Calculated properties

| Formula | Symmetry | System | Method | Remark | Result |
|---|---|---|---|---|---|
| alpha-alumina | - | vanadium-on-Al substitution, net spin 1 μB at charge +1 and 2 μB at charge 0 | r2SCAN meta-GGA | such barriers missed their lab check, and real ones can be far lower | Marcus capture barrier (hole capture at charge 0) 0.26 eV |
| zinc-blende GaAs | F-43m | C on As's site next to a vacancy of Ga, net spin 1 μB at charge -1 and 2 μB at charge -2, in a metastable form at charge -1 | HISS | may be a broken-symmetry spin state; the pair isn't bound at some charges; other motions may carry the capture; the carrier changes its orbital on the way; from an extrapolated curve; such barriers missed their lab check, and real ones can be far lower | Marcus capture barrier (electron capture at charge -1) 0.56 eV |
| m-hafnium oxide | - | Ta-on-Hf substitution adjacent to a Sn-on-Hf substitution, net spin 1 μB at charge 0 and 0 μB at charge -1 | DD-r²SCAN | one charge is never the lowest (negative U); such barriers missed their lab check, and real ones can be far lower | Marcus capture barrier (electron capture at charge 0) 0.16 eV |
| silicon-I | - | substitutional Pt dopant adjacent to a substitutional Ge dopant, net spin 0 μB at charge 0 and 1 μB at charge -1 | HISS | the spin is unsure; the pair isn't bound at some charges; other motions may carry the capture; the carrier changes its orbital on the way; such barriers missed their lab check, and real ones can be far lower | Marcus capture barrier (hole capture at charge -1) 1.42 eV |
| wurtzite GaN | P63mc | Mn on Ga's site next to Sn on Ga's site, net spin 3 μB at charge +2 and 4 μB at charge +1 | HSE06 hybrid DFT | the pair isn't bound at some charges; such barriers missed their lab check, and real ones can be far lower | Marcus capture barrier (electron capture at charge +2) 1.72 eV; classical capture barrier from the configuration-coordinate curves (hole capture at charge +1) 0.01 eV; Marcus capture barrier (hole capture at charge +1) 0.02 eV |
| beta-gallium oxide | - | Bi-on-Ga substitution, on the Ga site with 6 O neighbours at a mean 2.00 Å, net spin 1 μB at charge +1 and 0 μB at charge 0 | HSE06 hybrid DFT | such barriers missed their lab check, and real ones can be far lower | Marcus capture barrier (electron capture at charge +1) 0.33 eV |
| bixbyite indium oxide | No. 206 | Se-on-O substitution, net spin 0 μB at charge +2 and 1 μB at charge +1 | r2SCAN meta-GGA | one charge is never the lowest (negative U); the host also self-traps holes; from an extrapolated curve; such barriers missed their lab check, and real ones can be far lower | Marcus capture barrier (hole capture at charge +1) 0.02 eV |
| beta-silicon nitride | - | N vacancy adjacent to a C-on-N substitution, on the N site with 3 Si neighbours at a mean 1.73 Å and the N site with 3 Si neighbours at a mean 1.74 Å, net spin 1 μB at charge +1 and 0 μB at charge 0, in a metastable form at charge +1 | HSE06 hybrid DFT | one charge is never the lowest (negative U); one vibration describes it poorly; such barriers missed their lab check, and real ones can be far lower | Marcus capture barrier (hole capture at charge 0) 0.00 eV |
| alpha-quartz SiO2 | P3221 | vacancy of O next to interstitial H, net spin 1 μB at charge 0 and 0 μB at charge -1, in a metastable form at charge 0 | HISS | one charge is never the lowest (negative U); other motions may carry the capture; the carrier moves to other atoms on the way, and a lower barrier may exist; one vibration describes it poorly; such barriers missed their lab check, and real ones can be far lower | Marcus capture barrier (hole capture at charge -1) 1.06 eV |
| 4H-SiC | P63mc | Al on Si's site next to Si on C's site, on the quasi-cubic site of C and the quasi-cubic site of Si, net spin 0 μB at charge +1 and 1 μB at charge 0 | HISS | such barriers missed their lab check, and real ones can be far lower | Marcus capture barrier (electron capture at charge +1) 2.37 eV; classical capture barrier from the configuration-coordinate curves (hole capture at charge 0) 0.08 eV; Marcus capture barrier (hole capture at charge 0) 0.05 eV |
| IGZO | No. 10 | antisite Zn on the Ga sublattice adjacent to a W-on-In substitution, with its cations ordered, on the In site with 6 O neighbours at a mean 2.19 Å, net spin 0 μB at charge +2 and 1 μB at charge +1 | HSE06 hybrid DFT | from an extrapolated curve; such barriers missed their lab check, and real ones can be far lower | Marcus capture barrier (electron capture at charge +2) 0.05 eV; Marcus capture barrier (hole capture at charge +1) 0.35 eV |
| tetragonal strontium titanate | No. 140 | Ag-on-Ti substitution, net spin 2 μB at charge -1 and 1 μB at charge -2 | DD-r²SCAN | depends on the cell's size; may include a distortion of the host itself; such barriers missed their lab check, and real ones can be far lower | Marcus capture barrier (electron capture at charge -1) 0.20 eV; classical capture barrier from the configuration-coordinate curves (hole capture at charge -2) 0.20 eV; Marcus capture barrier (hole capture at charge -2) 0.15 eV |